Simulation summary

Calculations on a freestanding (111)-oriented Hf0.5Zr0.5O2 thin film 6 cation layers thick, cut from the ferroelectric orthorhombic Pca2_1 phase (polarization along c, alternating Hf and Zr planes, 1×2 surface cell, 2 × (OH⁻ on +P, H⁺ on −P), 2 La on Hf sites and 1 O vacancy per 91 Å² cell, dopants mid-film) with r2SCAN on r2SCAN+rVV10 geometries (remark: not checked against measurements) yield a dopant solution energy (source: hexagonal La2O3, sink: monoclinic HfO2) of 0.773 eV per La.
Calculations on a freestanding (010)-oriented HfO2 thin film 6 cation layers thick, cut from the ferroelectric orthorhombic Pca2_1 phase (polar axis c, 2×1 cell, bare, doped with 1 La for Hf and 1 interstitial H per 53 Å² cell, dopants in the outermost cation layer at the face with the higher vacuum level before doping) with r2SCAN on r2SCAN+rVV10 geometries (remark: not checked against measurements) yield a dissolution energy of hexagonal La2O3 together with H2O (displaced host cations form monoclinic HfO2) of -2.354 eV per La and a vacuum-level offset relative to its undoped value (high-E_vac face minus low-E_vac face, labelled prior to doping) of -1.95 eV.